Computed values

* V2Ni2PtPd (Pmm2, orthorhombic), (100) in-plane biaxial strain of -0.5%: CHGNet 0.3.0 (machine-learned potential) minimum optical phonon frequency ω_min at the Γ point (imaginary modes negative) 35.08 cm⁻¹
* K2SrOsO6 (Fm-3m, cubic): r2SCAN+D3(BJ) (remark: doubtful) ⟨ε∞⟩ 3.928, long-wavelength refractive index n∞ averaged over polarisation directions 1.982
* AgPbBr3 (Pm, monoclinic), (001) in-plane biaxial strain of -1.2%: PBEsol ⟨ε∞⟩ 4.715, long-wavelength refractive index n∞ averaged over polarisation directions 2.171
* Hf2WPd (P4/mmm), +3% uniaxial strain along [110]: rev-vdW-DF2 density of states within about 0.2 eV of the Fermi energy 0.708 states/eV per atom, mean Fermi speed 4.229 10⁵ m/s, energy relative to the unstrained structure 9.437 meV atom⁻¹, uniaxial stress (+ tensile, − compressive) 5.263 GPa